Simulation summary

[HISS] regular As-As bond near the Al2O3/As-terminated In0.5Ga0.5As(001) interface, 1.2 Å into the In0.5Ga0.5As from interface 1, the upper As-terminated (001) face of In0.5Ga0.5As against Al2O3, total charge 0, reaction: among the atoms of As-As + H2O, a step that breaks As-Al and O-H and forms As-H (remark: one path at one site in one model; a more direct path may be much lower; not checked against measurements): forward barrier height = 0.56 eV, back-reaction barrier, Eb,rev = 1.08 eV